Compound, Case, Method, Remark, Result
polar Pca2₁ phase of HfO2 with 6.25 cat.% Sc and compensating vacancies on 1.56% of O sites, "(001) film at +3% biaxial strain, one quasi-random Hf30Sc2O63 cell, single domain, axis 1 the long one and 3 along the polarization as counted from fluorite", r2SCAN+rVV10, not checked against measurements, elastic constant C11 161 GPa; elastic constant C22 348 GPa; elastic constant C33 343 GPa; elastic constant C23 97 GPa; elastic constant C13 41 GPa; elastic constant C12 29 GPa
amorphous HfO2 with 6.7 OH per nm², "reaction O-H* + SiMe3(NHSiMe3) → O-SiMe3* + SiMe3(NH2) (SiMe3(NHSiMe3) = hexamethyldisilazane), 1.19 nm² cell", r2SCAN+rVV10, one patch of a glass that a learned potential made, "length of the Si-O bond created by the reaction, measured in the product 1.67 Å"